Calculated properties

| compound | functional | remark | result |
|---|---|---|---|
| C(O)CCCHCHCHCHCH ring adsorbed on Cu(111) | optB88-vdW//rev-vdW-DF2 | the same calculation in rev-vdW-DF2 missed its lab check | formation energy (against H2O(g), CH4(g) and H2(g)) 11.55 eV |
| SiHN(CH3)2 surface species on an MoSi2(112) slab (tetragonal, Si-terminated) | r²SCAN+rVV10//rev-vdW-DF2 | the same calculation in rev-vdW-DF2 missed its lab check; the surface itself rearranges | formation energy (against CH4(g), NH3(g), SiH4(g) and H2(g)) 0.43 eV |